With DFT-PBEsol, we obtain for Na3LiH4 (Pm-3m) (remark: doubtful: the cell and its end members may not have kept one structure) an energy of mixing from LiH and NaH in the Fm-3m structure of 40.13 meV/atom.
With DFT-PBE, we obtain for NaLiH2 (P4/mmm) (remark: doubtful: it includes the strain energy of another functional's geometry) an energy of mixing from LiH and NaH in the Fm-3m structure of 66.38 meV/atom.